DFT results

Compound & Space group & Case & Theory & Remark & Result \\
\hline
gas-phase dissociative electron attachment e⁻ + CH2=C=O → CO + CH2⁻ & - & parent molecule: ketene & CCSD(T)//ωB97X-D3(BJ) & not checked against measurements & E$_{th}$ (thermochemical, 0 K) 2.63 eV \\
wurtzite GaN with Mg on 25% of the cation sites and Ge on 25% of the cation sites & - & stress-free, one quasi-random Ga24Mg12Ge12N48 cell & DFT-PBEsol & not checked against measurements & a-axis lattice constant 3.217 angstrom; c-axis lattice constant 5.195 angstrom \\
Si(100)-(2×1) passivated with one Cl per dimer atom (two per dimer) & - & etch step Cl(g) → Cl (on its neighbour Si), with the surface's Ge-Si (the named bond) parted (the first reaction of Cl• near the Ge-Si dimer bond of (*Si)2(*SiCl)GeCl; Ge in place of the reacting Si atom), in-plane supercell area: 1.18 nm2 & rev-vdW-DF2//r²SCAN+rVV10 & not checked against measurements; the path was followed in a higher electronic state; without the halogen atom's spin-orbit coupling & energy of the product relative to the separated reactants -1.71 eV \\
MoO$_3$(010) (α phase, bare surface) & - & ligand transfer O* + SO2Cl2 → O-SO2Cl* + Cl*, which hands Cl to a top Mo atom (originally bonded to 6 O), in-plane supercell area: 1.29 nm2 & transition-state theory on r²SCAN+rVV10 & not checked against measurements; a lower path may exist; the slab may be too thin & base-10 logarithm of the forward rate per unoccupied site in s⁻¹, from the gas at 1 Torr, 150 °C -24.3; base-10 logarithm of the forward rate per unoccupied site in s⁻¹, from the gas at 1 Torr, 250 °C -19.5; base-10 logarithm of the forward rate per unoccupied site in s⁻¹, from the gas at 1 Torr, 350 °C -16.3; log10 of the rate coefficient in s⁻¹ for crossing the activation barrier from the adsorbed state, 150 °C -16.6; log10 of the rate coefficient in s⁻¹ for crossing the activation barrier from the adsorbed state, 250 °C -11.2; log10 of the rate coefficient in s⁻¹ for crossing the activation barrier from the adsorbed state, 350 °C -7.4 \\
bare RuAl(110) surface & - & surface Ru atom (bonded to H, 6 Al and 4 Ru, and to 2 C of the adsorbate; 0.2 Å above the adsorbate-free surface's top heavy atom) beside reacted ZnEt2 (split into C2H5Zn (on Ru) and C2H5 (on Ru)), areal coverage of 1.00 per square nanometer & r²SCAN+rVV10 & other products may be lower & longest Ru–C bond length to the adsorbate 2.36 angstrom \\
the gas-phase reaction Ru(CH3)Cp(CO)2 → RuCp(CO)2 + CH3 & - & - & r²SCAN+rVV10//PBE0-D3(BJ) & not checked against measurements & enthalpy change for the reaction at 298 K 218.6 kJ/mol \\
Ru(10$\bar{1}$0) with one Ru atom 4.6 Å below the surface replaced by Ti & - & - & RPBE on rescaled rev-vdW-DF2 geometries & the same calculation in rev-vdW-DF2 missed its lab check on pure metals & E$_{sub}$ (Ti replacing Ru, solid Ti and Ru as references) -1.04 eV \\
the first intermediate in the aqueous cleavage of the Si-O bond of Si(OH)-O at a corner of the prism Si6O9, on the edge between its two triangles, whose other corners bear H (a cluster model of SiO2) by HF2⁻ & - & 3 further explicit waters, etchant at 1 mol/L, associative path; at this point: adduct & ωB97M-V/SMD//B3LYP-D4 & - & Si(central)–O(leaving) Wiberg index 0.64; intrinsic atomic orbital (IAO) charge on the Si center 1.91 e; net atomic charge of the leaving O from IAO population analysis -1.01 e; bond order (Wiberg) of the new Si–F linkage 0.50 \\
polar orthorhombic (Pca21) ZrO2 with Nb on 3.12% of the cation sites and N on 1.56% of the anion sites & - & stress-free, one quasi-random Zr31NbO63N cell & DFT-HSE06 & not checked against measurements & Hill average of the bulk modulus, K$_H$ 205 GPa; VRH shear modulus 108 GPa \\
Al(N(CH$_3$)$_2$)3Cl* → Al(N(CH$_3$)$_2$)2Cl* + N(CH$_3$)$_2$* on the Al/Ir-terminated IrAl(110) surface & - & - & optB88-vdW//rev-vdW-DF2 & this method puts whole depositions too far uphill & Δ$_r$E for separately adsorbed species -0.51 eV \\
beta-Si3N4 & P63/m & interstitial Ti, net spin 2 μB at charge 0 and 1 μB at charge -1, in a metastable form at charge -1 & DFT-HSE06 & one charge is never the lowest (negative U) & mass-weighted displacement ΔQ between charge states 0 and -1 1.13 amu^½ Å; maximum atomic displacement between charge states 0 and -1 0.08 angstrom \\
Ba-substituted polar orthorhombic ZrO$_2$ with Ba on 6.25% of cation sites and 3.12% of the O sites vacant to compensate it & - & zero stress, single Zr$_{30}$Ba$_2$O$_{62}$ SQS, single domain, axis 1 ∥ long axis, axis 3 ∥ P (fluorite reference) & r²SCAN+rVV10 & - & piezoelectric tensor component e33 at fixed internal coordinates 0.56 C/m2; e33^int -2.28 C/m2; C33 (clamped-ion) 391 GPa \\